DFT results

We ran r²SCAN+rVV10 on C₁₃H₁₀ClI₂N [#15] and found that its quadrupole coupling size (I) is 2070 MHz, its highest NQR line (I) is 620 MHz, its field gradient Vzz (Cl) is 11.6 ×10²¹ V/m², its field gradient's asymmetry (Cl) is 0.43, its quadrupole coupling size (Cl) is 22.9 MHz and its highest NQR line (Cl) is 11.8 MHz.
We ran DFT-r2SCAN on KDP-type ammonium dihydrogen arsenate and found that its quadrupole coupling size (As) is 13.2 MHz, its highest NQR line (As) is 6.61 MHz, its field gradient Vzz (O) is 12.6 ×10²¹ V/m², its field gradient's asymmetry (O) is 0.50, its quadrupole coupling size (O) is 7.78 MHz and its highest NQR line (O) is 2.23 MHz.